First-principles data

Within PBEsol on HSE06 geometries, a Cr-for-Ga substitution (Cr_Ga) in zinc-blende gallium arsenide (q = -1, S = 2, approx. Cs point group) is found to have a total spin population on the As atoms of 0.04 electrons, a total spin population on the Cr atoms of 3.70 electrons and a total spin population on the Ga atoms of 0.26 electrons.